Simulation summary

According to rev-vdW-DF2//r2SCAN+rVV10, the reaction O-H* + SiI4 → O-SiI3* + HI (first ligand exchange) on amorphous SiO2 with 4.1 OH per nm² (1.45 nm² cell) (remark: r2SCAN+rVV10 missed its lab check on barriers; one patch of a glass that a learned potential made) has an E_a (from the adsorbed state) of 1.18 eV, a relative energy of the TS (separated reactants = 0) of 0.40 eV, a reverse barrier from the adsorbed products of 1.09 eV and an overall energy barrier including desorption (largest rise from any state to a subsequent one) of 1.18 eV.